{"formula": "CSi11", "sg": "P-4m2, tetragonal", "case": "neutral missing silicon atom (v(Si)) (site 5 of 6), supercell of 48 atoms", "xc": "SCAN", "DOS within ~0.4 eV of EF [states/eV per atom]": 0.116}
{"formula": "Pd2Se3", "sg": "Pbcn", "case": "(010) surface, 6.5 Å film", "xc": "r2SCAN meta-GGA", "work function φ [eV]": 5.56}
{"formula": "anti-Ruddlesden–Popper Bi2Ca4O", "case": "sulfur substituting for oxygen (S(O)), 1/5 substitution", "xc": "r²SCAN+D3(BJ)-ATM", "substitution energy [eV]": 2.23}
{"formula": "ordered Mg0.4Cd0.2Zn0.4Te", "sg": "I-4m2, tetragonal", "xc": "DFT (PBEsol)", "bulk modulus K [GPa]": 42}
{"formula": "GeNi3Si", "sg": "P-6m2, hexagonal", "case": "(11-20) surface plane, 7.6-Å-thick slab", "xc": "mBEEF", "calculated band gap [eV]": 0.00}
{"formula": "Ba3Nb2O9Sc", "sg": "P-3m1, trigonal", "case": "neutral missing niobium atom (v(Nb)), 30-atom supercell, referenced to the pure elements", "xc": "MACE-MPA-0 (machine-learned potential)", "defect formation enthalpy ΔHf [eV]": 10.15}
{"formula": "Au2MnZn", "sg": "Fm-3m, cubic", "xc": "WC", "DOS within ~0.2 eV of EF [states/eV per atom]": 0.442, "average Fermi velocity [10⁵ m/s]": 8.056, "spin polarisation of the electronic states near the Fermi level [%]": -31.50, "maximum atom-resolved spin moment [μ_B]": 3.862}
{"formula": "Co4CuSc5", "sg": "P4/mmm, tetragonal", "case": "(110) surface plane, 8.7-Å-thick slab", "xc": "DFT-LDA", "DOS within ~0.2 eV of EF [states/eV per atom]": 0.921}
{"formula": "rutile germanium dioxide", "case": "molybdenum substituting for germanium (Mo(Ge)), 1/16 substitution", "xc": "DFT (PBEsol)", "M_tot per cell [μ_B]": 1.926}
{"formula": "CoCuNiTi", "sg": "Pmmm, orthorhombic", "case": "platinum substituting for nickel (Pt(Ni)), 1/8 substitution", "xc": "DFT (PBEsol)", "DOS within ~0.4 eV of EF [states/eV per atom]": 0.422}
{"formula": "As2BGa", "sg": "I-42d, tetragonal", "case": "silicon substituting for gallium (Si(Ga)), 1/16 substitution", "xc": "WC", "calculated widest DOS gap near the Fermi level EF [eV]": 0.647, "calculated HOMO-LUMO gap [eV]": 0.000}
{"formula": "AuC2SbTi4", "sg": "P-6m2, hexagonal", "case": "(11-20) surface plane, 6.2-Å-thick slab", "xc": "HSE06 hybrid DFT", "remark": "doubtful: it includes the strain energy of another functional's geometry", "surface energy γ [J/m^2]": 1.92}